Simulation summary

When the reaction MoCl5 → MoCl5* (between the inhibitors) at a full inhibitor layer of methanethiol (bound by MeSH → CH3S* + ½ H2; 6.2 per nm²) on bare TiN(100) (1.78 nm² cell) is calculated with optB88-vdW//r2SCAN+rVV10 (remark: not checked against measurements; the top may be a constrained point on the way into the layer), the transition-state energy (relative to the separated reactants) is -1.08 eV.

We ran optB88-vdW//r2SCAN+rVV10 on the reaction C2H3O2* + H2 → AcOH + H* at a full inhibitor layer of acetic acid (bound by AcOH → C2H3O2* + ½ H2; 7.6 per nm²) on clean ruthenium (0001) surface (simulation cell cross-section 1.57 nm²) (remark: r2SCAN+rVV10 missed its lab check on layers' densities and losses) and found that its transition-state energy (relative to the separated reactants) is 1.58 eV, its reaction energy (from the separated reactants to the adsorbed products) is 0.94 eV, its reaction energy (from the separated reactants to the separated products) is 1.76 eV, its reaction energy (from the separated reactants to the separated products, with the surface annealed) is 1.23 eV and its desorption energy of the gaseous product is 0.82 eV.

When the reaction Si-CH3 + HCl → Si-Cl + CH4 of one molecule with one Si-CH3 bond in amorphous SiC:H dielectric whose H atomic fraction is 42% (represented by Si40C44H60) (at one 1.88 Å bond picked for a low transition state and as typical, with the attacked Si bonded to 4 C, and the leaving C to 3 H and 1 Si at angles of 106°, 108° and 120° to the bond) is calculated with rev-vdW-DF2 on r2SCAN+rVV10 geometries (remark: barely checked against measurements; the glass is a bond-switching model; probably about 0.2 eV too low, to judge by coupled cluster on molecules; a higher saddle may lie on the way), the transition-state energy (relative to the free gas and the empty glass) is 1.14 eV and the activation barrier (from the molecule's lowest state beside the bond) is 0.80 eV.

We ran ωB97M-V//r2SCAN+rVV10 on the reaction O-H* + HfCl4 → O-HfCl3* + HCl at a full inhibitor layer of 2,2,6,6-tetramethyl-3,5-heptanedione (enol) (bound by Hthd + OH* → C11H19O2* + H2O; 1.7 per nm²) on amorphous HfO2 with 6.7 OH per nm² (1.19 nm² cell) (remark: not checked against measurements; a surface atom is drawn up, over an unknown barrier; an unconfirmed saddle; one patch of a glass that a learned potential made) and found that its transition-state energy (relative to the separated reactants) is 0.43 eV, its activation barrier (from the adsorbed state) is 0.98 eV and its shift of the transition-state energy by the inhibitor (inhibited less uninhibited surface, each at its best site) is 2.04 eV.

When the reaction O-H* + MoO2Cl2 → O-MoO2Cl* + HCl at a full inhibitor layer of pivalic acid (bound by tBuCOOH + OH* → C5H9O2* + H2O; 3.6 per nm²), less one molecule per cell, on amorphous Al2O3 with 7.2 OH per nm² (1.11 nm² cell) is calculated with optB88-vdW//r2SCAN+rVV10 (remark: not checked against measurements; from a constrained structure, not a true saddle; one patch of a glass that a learned potential made; the slab has a lower form; the true top may be higher), the transition-state energy (relative to the separated reactants) is -0.18 eV and the activation barrier (from the adsorbed state) is 0.95 eV.

We ran r2SCAN+rVV10 on the reaction MoCl5 → MoCl4* + Cl* at a full inhibitor layer of bis(dimethylamino)dimethylsilane (bound by SiMe2(NMe2)2 → SiC4H12N* + C2H6N*; 1.3 per nm²) on clean tungsten (110) surface (simulation cell cross-section 1.48 nm²) (remark: not checked against measurements; an unconfirmed saddle; the inhibitors move aside, over an unknown barrier) and found that its transition-state energy (relative to the separated reactants) is -4.11 eV and its shift of the transition-state energy by the inhibitor (inhibited less uninhibited surface, each at its best site) is 2.65 eV.

We ran r2SCAN+rVV10 on the reaction N-H* + HfCp2Cl2 → N-Hf(C5H5)2Cl* + HCl (HfCp2Cl2 = dichlorobis(cyclopentadienyl)hafnium) at a full inhibitor layer of acetic acid (bound by AcOH + NH2* → C2H3O2* + NH3; 4.3 per nm²) on amorphous Si3N4 with 4.3 NH2 and 4.3 NH per 100 Å² of surface (simulation cell cross-section 1.16 nm²) (remark: not checked against measurements; a higher saddle may lie on the way; a spectator ligand has slipped on or left its metal; its edge-sharing tetrahedra may be unusually reactive; one patch of a glass that a learned potential made; the slab has a lower form) and found that its transition-state energy (relative to the separated reactants) is 2.75 eV, its activation barrier (from the adsorbed state) is 3.67 eV and its shift of the transition-state energy by the inhibitor (inhibited less uninhibited surface, each at its best site) is 2.76 eV.

We ran HSE06-D3(BJ)//r2SCAN+rVV10 on the reaction O-[C5H13O2Si]* + Hf(OtBu)4 → O-Hf(OtBu)3* + [C5H13O2Si]OtBu (Hf(OtBu)4 = tetrakis(tert-butoxo)hafnium) at a full inhibitor layer of trimethoxy(propyl)silane (bound by Si(nPr)(OMe)3 + H* → SiC5H13O2* + CH4O; 2.8 per nm²) on amorphous SiO2 with 4.1 OH/nm² (simulation cell cross-section 1.45 nm²) (remark: not checked against measurements; from a constrained structure, not a true saddle; one patch of a glass that a learned potential made; the slab has a lower form) and found that its transition-state energy (relative to the separated reactants) is 4.83 eV and its activation barrier (from the adsorbed state) is 5.71 eV.

When the reaction Ru(EtCp)2 → C14H17Ru* + H* (by C-H scission; Ru(EtCp)2 = bis(ethylcyclopentadienyl)ruthenium) at a full inhibitor layer of ethanol (bound by EtOH → C2H5O* + ½ H2; 5.4 per nm²) on bare Co(0001) (1.47 nm² cell) is calculated with r2SCAN+rVV10 (remark: not checked against measurements; an unconfirmed saddle; the inhibitors move aside, over an unknown barrier), the transition-state energy (relative to the separated reactants) is 1.86 eV, the activation barrier (from the adsorbed state) is 2.49 eV and the shift of the transition-state energy by the inhibitor (inhibited less uninhibited surface, each at its best site) is 2.47 eV.

When the reaction P-O + HF → P-F + H-O of one molecule with one P-O bond in phosphosilicate glass (P/Si molar ratio 0.125, simulated as Si32P4O74) (one reaction site chosen for a low transition state: 1.58 Å bond, attacked P 4-fold coordinated by O, leaving O linked to 1 P and 1 Si at 137° from the bond) is calculated with rev-vdW-DF2 on r2SCAN+rVV10 geometries (remark: barely checked against measurements; the glass is a bond-switching model; other bonds change too; probably about 0.2 eV too low, to judge by coupled cluster on molecules; the highest of 2 saddles; the H passes by way of another atom; a higher saddle may lie on the way), the transition-state energy (relative to the free gas and the empty glass) is 0.59 eV and the activation barrier (from the molecule's lowest state beside the bond) is 1.25 eV.

We ran r2SCAN on r2SCAN+rVV10 geometries on the reaction Si-Si + NH3 → Si-NH2 + H-Si of one molecule with one Si-Si bond in hydrogenated amorphous silicon, with 10% H (modelled as H12Si108) (at one 2.37 Å bond picked as typical, with the attacked Si bonded to 4 Si, and the leaving Si to 4 Si at angles of 90°, 96° and 116° to the bond) (remark: barely checked against measurements; a learned potential made the glass; some cells of the glass have a lower form; probably about 0.2 eV too low, to judge by coupled cluster on molecules; the highest of 2 saddles) and found that its transition-state energy (relative to the free gas and the empty glass) is 3.03 eV.

When the reaction Mo(NMe2)4 → C8H23MoN4* + H* (by C-H scission; Mo(NMe2)4 = tetrakis(dimethylamido)molybdenum) at a full inhibitor layer of butanethiol (bound by BuSH → C4H9S* + ½ H2; 5.9 per nm²) on bare Mo(110) (1.54 nm² cell) is calculated with r2SCAN+rVV10 (remark: not checked against measurements; a structure isn't fully relaxed; from a constrained structure, not a true saddle; its electronic state is in doubt; the inhibitors move aside, over an unknown barrier), the transition-state energy (relative to the separated reactants) is 6.23 eV, the activation barrier (from the adsorbed state) is 6.68 eV and the shift of the transition-state energy by the inhibitor (inhibited less uninhibited surface, each at its best site) is 10.18 eV.